- hydrogen adatom on tungsten (110): PBEsol (remark: the same calculation in r2SCAN+rVV10 missed its lab check on barriers) lowest-barrier direction's hop activation energy 0.092 eV, hopping diffusion barrier along the second easiest direction 0.223 eV
- single Mo adatom on a pseudomorphic Ag overlayer two atomic layers thick on Mo(110): r²SCAN+rVV10 (remark: not checked against measurements; a lower route may have been missed; the added element's arrangement is assumed) lowest-barrier direction's hop activation energy 0.245 eV, exchange-mechanism migration barrier of the adatom at the surface 0.823 eV
- single iridium adatom on a bare InP(110) surface: HSE06//r²SCAN+rVV10 (remark: the same calculation in r2SCAN+rVV10 missed its lab check on barriers; the adatom is metastable, as it's lower once it enters or rearranges the surface; it may sink or react before it hops; it lies within the top layers, so is no ordinary adatom) lowest-barrier direction's hop activation energy 1.473 eV, hopping diffusion barrier along the second easiest direction 1.481 eV
- potassium adatom on copper (100): PBEsol (remark: the same calculation in r2SCAN+rVV10 missed its lab check on barriers) lowest-barrier direction's hop activation energy 0.036 eV
- Cu/Cu(1 ML)/Ir(111) with the overlayer pseudomorphic, single adatom: PBEsol (remark: not checked against measurements; the added element's arrangement is assumed) lowest-barrier direction's hop activation energy 0.107 eV
- a single Al adatom on bare β-Mo2N(001): rev-vdW-DF2 (remark: the same calculation in r2SCAN+rVV10 missed its lab check on barriers) lowest-barrier direction's hop activation energy 0.819 eV
- oxygen adatom on ruthenium (0001): r²SCAN+rVV10 (remark: this method missed its lab check on barriers) lowest-barrier direction's hop activation energy 0.770 eV
- Mn/graphene (single adatom): rev-vdW-DF2 (remark: the same calculation in r2SCAN+rVV10 missed its lab check on barriers) lowest-barrier direction's hop activation energy 0.040 eV
- single Zn adatom on bare Ti-terminated TiN(111): rev-vdW-DF2 (remark: the same calculation in r2SCAN+rVV10 missed its lab check on barriers; the program warned about an electronic state) lowest-barrier direction's hop activation energy 0.126 eV
- single tungsten adatom on a bare MgO(100) surface: r²SCAN+rVV10 (remark: this method missed its lab check on barriers; assumes that the spin changes freely along the path) lowest-barrier direction's hop activation energy 0.739 eV
- a single Mo adatom on Nb(100): RPBE (remark: the same calculation in r2SCAN+rVV10 missed its lab check on barriers; the saddle is unconfirmed) lowest-barrier direction's hop activation energy 1.237 eV
- single carbon adatom on a bare AlN(10-10) surface: rev-vdW-DF2 (remark: the same calculation in r2SCAN+rVV10 missed its lab check on barriers; the program warned about an electronic state) lowest-barrier direction's hop activation energy 2.040 eV, hopping diffusion barrier along the second easiest direction 2.476 eV
- isolated Ni adatom on the clean (001) surface of tetragonal β-Mo2N-type W2N: r²SCAN+rVV10 (remark: this method missed its lab check on barriers; the adatom is metastable, as it's lower once it enters or rearranges the surface; the slab's magnetism may be an artefact; the surface is metastable, as it has a lower form) lowest-barrier direction's hop activation energy 1.131 eV, hopping diffusion barrier along the second easiest direction 1.131 eV
- single W adatom on monolayer h-BN: PBEsol (remark: the same calculation in r2SCAN+rVV10 missed its lab check on barriers) lowest-barrier direction's hop activation energy 0.036 eV
- a single Co adatom on bare TiC(100): rev-vdW-DF2 (remark: the same calculation in r2SCAN+rVV10 missed its lab check on barriers) lowest-barrier direction's hop activation energy 0.258 eV
- manganese adatom on aluminum (111): PBEsol (remark: the same calculation in r2SCAN+rVV10 missed its lab check on barriers) lowest-barrier direction's hop activation energy 0.043 eV